{"compound": "Si(110), with one H on each top Si atom", "system": "reaction B2H6 → B2H5* + H* (opening one of the surface's Si-Si bonds), 1.25 nm² cell", "method": "r²SCAN+rVV10", "B-Si distance of the bond formed in the reaction, in the product geometry [Å]": 2.01, "H-Si distance of the bond formed in the reaction, in the product geometry [Å]": 1.49}